Simulation summary

With r²SCAN+rVV10 on rescaled rev-vdW-DF2 geometries, we obtain for Cu in place of one Mo atom 1.1 Å below the Si-terminated tetragonal MoSi2(112) surface (remark: the same calculation in rev-vdW-DF2 missed its lab check on pure metals; metastable, as a structure with a displaced host atom lies lower) a ΔE_sub (Cu from Cu(s), Mo to Mo(s)) of 2.66 eV and a ΔE_seg (this site minus the equivalent site at 5.0 Å depth) of -0.55 eV.
Calculations on B in place of one Mo atom in the top plane of the Mo(110) surface with RPBE on rescaled rev-vdW-DF2 geometries (remark: the same calculation in rev-vdW-DF2 missed its lab check on pure metals) yield a substitution energy E_sub with BH₃ gas minus 3/2 H₂ as the B reservoir and solid Mo as the Mo reservoir of -0.23 eV and a ΔE_seg (this site minus the equivalent site at 4.4 Å depth) of -1.28 eV.
With r²SCAN, we obtain for Be_Ta in a-TaN (mean over sites) (remark: not checked against measurements; a learned potential made the glass) an E_sub with μ_Be and μ_Ta set to the bulk elements of 0.69 eV.
Calculations on Ru in place of one Si atom 1.9 Å below the Si-terminated PtSi(011) surface (axes b < a < c, Ru relaxes off the site) with r²SCAN+rVV10 on rescaled rev-vdW-DF2 geometries (remark: the same calculation in rev-vdW-DF2 missed its lab check on pure metals; a whole plane shifted sideways, so it may depend on the slab's size; metastable, as a structure with a displaced host atom lies lower) yield a ΔE_sub (Ru from Ru(s), Si to Si(s)) of 2.29 eV and a ΔE_seg (this site minus the equivalent site at 5.1 Å depth) of -0.35 eV.
Calculations on substitutional C at a site 4.5 Å below the Ti(0001) surface (C relaxes off the site) with r²SCAN+rVV10 on rescaled rev-vdW-DF2 geometries (remark: the same calculation in rev-vdW-DF2 missed its lab check on pure metals; magnetic, but relaxed without spin; metastable, as a structure with a displaced host atom lies over 1 eV lower) yield an E_sub (C from CH₄(g) − 2 H₂(g), Ti to Ti(s)) of 2.50 eV.
Calculations on Si in place of one Co atom in the top plane of the ferromagnetic Co(0001) surface with r²SCAN+rVV10 on rescaled rev-vdW-DF2 geometries (remark: the same calculation in rev-vdW-DF2 missed its lab check on pure metals) yield a reaction energy for substituting Si for Co, consuming solid Si and forming ferromagnetic solid Co of -1.32 eV and a ΔE_seg (this site minus the equivalent site at 4.0 Å depth) of -0.54 eV.
With r²SCAN+rVV10 on rescaled rev-vdW-DF2 geometries, we obtain for Hf in place of one Ta atom 3.3 Å below the Si-terminated TaSi2(10-12) surface (remark: the same calculation in rev-vdW-DF2 missed its lab check on pure metals) a ΔE_sub (Hf from Hf(s), Ta to Ta(s)) of -0.03 eV and a ΔE_seg (this site minus the equivalent site at 4.2 Å depth) of -0.08 eV.
With r²SCAN+rVV10 on rescaled rev-vdW-DF2 geometries, we obtain for Mo in place of one Ti atom 0.2 Å below the TiN(100) surface (remark: the same calculation in rev-vdW-DF2 missed its lab check on pure metals; run without spin, though it may be magnetic) a ΔE_sub (Mo from Mo(s), Ti to Ti(s)) of 3.18 eV and a ΔE_seg (this site minus the equivalent site at 4.2 Å depth) of -0.21 eV.
With BEEF-vdW on rescaled rev-vdW-DF2 geometries, we obtain for oxygen replacing one silicon atom 4.6 Å beneath the C54-phase TiSi₂(131) surface terminated by silicon and titanium (axes a < b < c, O relaxes off the site) (remark: the same calculation in rev-vdW-DF2 missed its lab check on pure metals) an O_Si defect formation energy with chemical potentials from gas-phase H₂O minus H₂ for O and the elemental solid for Si of 1.98 eV.
With r²SCAN+rVV10 on rescaled rev-vdW-DF2 geometries, we obtain for Si-terminated NiSi₂(111) with one Ni atom 3.8 Å below the surface replaced by O (O relaxes off the site) (remark: the same calculation in rev-vdW-DF2 missed its lab check on pure metals) a substitutional defect formation energy E_f (μ_O from gas-phase H₂O minus H₂, μ_Ni from the ferromagnetic elemental solid) of 2.60 eV.
With r²SCAN+rVV10 on rescaled rev-vdW-DF2 geometries, we obtain for substitutional O at a top-layer Si site of Co/Si-terminated CoSi(100) (O relaxes off the site) (remark: the same calculation in rev-vdW-DF2 missed its lab check on pure metals; the slab may have a lower magnetic state; the clean slab may be magnetic) an O_Si defect formation energy with chemical potentials from gas-phase H₂O minus H₂ for O and the elemental solid for Si of 2.29 eV.
Calculations on Ti in place of one Ni atom 3.8 Å below the Ni-terminated δ-Ni2Si(100) surface (axes b < a < c) with BEEF-vdW on rescaled rev-vdW-DF2 geometries (remark: the same calculation in rev-vdW-DF2 missed its lab check on pure metals; the clean slab may be magnetic) yield a reaction energy for substituting Ti for Ni, consuming solid Ti and forming ferromagnetic solid Ni of 0.58 eV.
With BEEF-vdW on rescaled rev-vdW-DF2 geometries, we obtain for substitutional Mn at a site 4.2 Å below the Ru(0001) surface (remark: the same calculation in rev-vdW-DF2 missed its lab check on pure metals) a ΔE_subst with atomic Mn(g) as source and Ru(s) as sink of -3.28 eV.
With rev-vdW-DF2, we obtain for As in place of one Al atom in the top plane of the Al/Co-terminated CoAl(110) surface (remark: this method missed its lab check on pure metals) a substitution energy E_sub with AsH₃ gas minus 3/2 H₂ as the As reservoir and solid Al as the Al reservoir of -1.07 eV and a ΔE_seg (this site minus the equivalent site at 4.1 Å depth) of -1.58 eV.
With BEEF-vdW on rescaled rev-vdW-DF2 geometries, we obtain for B_Ni in FM Ni(100) (site depth 1.7 Å) (remark: the same calculation in rev-vdW-DF2 missed its lab check on pure metals) an E_f(B_Ni) vs. BH₃(g) − 3/2 H₂(g) and FM solid Ni of -0.48 eV and a ΔE_seg (this site minus the equivalent site at 5.2 Å depth) of -0.37 eV.
Calculations on Ru in place of one Cu atom in the top plane of the Cu(110) surface with rev-vdW-DF2 (remark: this method missed its lab check on pure metals) yield a ΔE_sub (Ru from Ru(s), Cu to Cu(s)) of 2.03 eV and a ΔE_seg (this site minus the equivalent site at 3.7 Å depth) of 1.10 eV.